{"compound": "PdAu2F5", "space_group": "C2/m, monoclinic", "method": "rev-vdW-DF2", "remark": "doubtful", "electronic density of states near the Fermi level (within about 0.2 eV) [states/eV per atom]": 0.389}